DFT (r2SCAN) gives ThIrIn₅ (No. 123) a formation energy of -0.45 eV per atom.